DFT results

## hexagonal WNi₂ (101̄0) (P6/mmm), 7.0 Å thick
LDA results
density of states N(E) averaged over approximately E_F ± 0.2 eV: 1.035 states/eV per atom

## Pt5Cu (P4/mmm), (110) surface, 5.8 Å film
HSE06 results
remark: doubtful
density of states N(E) averaged over approximately E_F ± 0.2 eV: 0.733 states/eV per atom

## tetragonal CuInSn (101) (P4₂/mmc), 3.6 Å thick
HSE06 results
density of states N(E) averaged over approximately E_F ± 0.2 eV: 0.408 states/eV per atom

## HgSnBi2 (Fm-3m), (110) surface, 10.8 Å film
r2SCAN results
remark: doubtful
density of states N(E) averaged over approximately E_F ± 0.2 eV: 0.489 states/eV per atom